{"formula": "CuIMnSe", "sg": "I212121, orthorhombic", "xc": "DFT (r2SCAN)", "magnetic moment [μB/atom]": 0.00}
{"formula": "EuO8SrU2", "sg": "R-3m, rhombohedral", "xc": "DFT (r2SCAN)", "remark": "the magnetic order is undecided", "site magnetic moment (max.) [Bohr magnetons]": 6.26, "saturation magnetisation μ_0M_s [T]": 0.50, "absolute spin polarisation at the Fermi level [%]": 100, "lowest energy among non-FM spin configurations, referenced to FM [meV per magnetic atom]": 0.0}